Computed values

[transition-state theory on r²SCAN+rVV10 (no better than guessing on published processes)] clean W(110) vs. a-Si3N4 bearing 4.3 NH2/nm² and 4.3 NH/nm², initial uptake of HfI4 after the inhibitor trimethoxy(propyl)silane (100 Pa; a full layer wherever it stays), precursor at 10 Pa (remark: this method missed its lab check on sticking probabilities; first steps on ideal surfaces, not a film's selectivity; one patch of a glass that a learned potential made; the limits are for a further step that takes 1 s or no time; the slab has a lower form; this approach missed its lab check on selectivity): lower bound on log10 of the ratio of uptake rates, W(110) to Si3N4, at 150 °C = -4.2, upper limit of log10 of the uptake rate on W(110) over that on Si3N4 at 150 °C = -0.3